| compound | space group | theory | D(E) averaged from about 0.2 eV below to about 0.2 eV above E_F [states/eV per atom] | maximum atom-resolved spin moment [μB] | maximum absolute local orbital moment [μB] |
|---|---|---|---|---|---|
| RuCoPtAl | F-43m | r2SCAN+SOC | 0.701 | 1.726 | 0.118 |